At the r²SCAN with HSE06 band edges level, RhBi on β-Ga₂O₃(001) (remark: this method failed its lab check) shows an electron barrier of 1.53 eV and a hole barrier of 2.65 eV.
According to r²SCAN, Sr on Si(001) has an interface energy of -0.51 J/m².
At the r²SCAN+rVV10 level, the P6̄m2 TaN(101̄0)/Fm3̄m ThN(100) interface shows a work of separation of 2.48 J/m², a shortest distance across of 2.47 Å and a contact potential of 3.18 eV.
At the r²SCAN+rVV10 with HSE06 band edges level, the I4₁/amd BaCu₂O₂(001)/Pm3̄m BaZrO₃(100) heterojunction shows a valence offset (film less substrate) of 1.19 eV and a conduction offset (film less substrate) of -0.90 eV.